Crystal  Symmetry  System  Functional  Remark  Result
lead bismuth oxybromide  I4mm, tetragonal  -  a photodiode's simulation (drift-diffusion, with HSE06's gap and AMSET on r2SCAN's bands)  -  photodiode 3 dB bandwidth 3.10 GHz; efficiency-bandwidth product 1.70 GHz; J_sat 2750.1 A/cm²
orthorhombic dibismuth triselenide  Pnma, orthorhombic  -  a photodiode's simulation (drift-diffusion, with HSE06's gap and AMSET on r2SCAN's bands)  -  photodiode 3 dB bandwidth 5.82 GHz; efficiency-bandwidth product 5.82 GHz; J_sat 2661.7 A/cm²; QE at 430 nm 100 %
Ba3OTe2  P4/nmm  wavelength: 248, thickness: 2000, diameter: 80, bias: 5, gap: HSE06, bands: semilocal  a photodiode's simulation (drift-diffusion, with HSE06's gap and AMSET on r2SCAN's bands)  -  photodiode 3 dB bandwidth 1.48 GHz; QE at 248 nm 100 %; efficiency-bandwidth product 1.48 GHz; J_sat 124.8 A/cm²
Cu2MgO4  I4_1/amd, tetragonal  -  a photodiode's simulation (drift-diffusion, with HSE06's gap and AMSET on r2SCAN+U's bands)  for evenly absorbed light, since the calculation absorbs none  photodiode 3 dB bandwidth 0.33 GHz; J_sat 58.0 A/cm²
Tl2Sn2S5  C2/c, monoclinic  wavelength: 355, thickness: 2000, diameter: 80, bias: 5, gap: HSE06, bands: semilocal, electron mobility: 20, hole mobility: 1.5, permittivity: 10, shift: 0.7  a photodiode's simulation (drift-diffusion from r2SCAN+rVV10 and HSE06, with an input set by hand)  with an input set by hand  photodiode 3 dB bandwidth 1.46 GHz; QE at 355 nm 100 %; efficiency-bandwidth product 1.46 GHz; J_sat 116.0 A/cm²
CaGeO3 wollastonite  P-1  wavelength: 193, thickness: 2000, diameter: 50, bias: 3, gap: HSE06, bands: semilocal, electron mobility: 32  a photodiode's simulation (drift-diffusion from r2SCAN and HSE06, with an input set by hand)  with an input set by hand  photodiode 3 dB bandwidth 2.58 GHz; QE at 193 nm 100 %; efficiency-bandwidth product 2.58 GHz; J_sat 171.0 A/cm²
Ca2SnO4  Pbam  -  a photodiode's simulation (drift-diffusion, with HSE06's gap and AMSET on r2SCAN's bands)  -  photodiode 3 dB bandwidth 1.31 GHz; efficiency-bandwidth product 0.81 GHz; J_sat 625.7 A/cm²; QE at 266 nm 62 %
perovskite cadmium metastannate  -  -  a photodiode's simulation (drift-diffusion, with HSE06's gap and AMSET on r2SCAN's bands)  -  photodiode 3 dB bandwidth 10.02 GHz; efficiency-bandwidth product 10.02 GHz; J_sat 2096.0 A/cm²; QE at 193 nm 100 %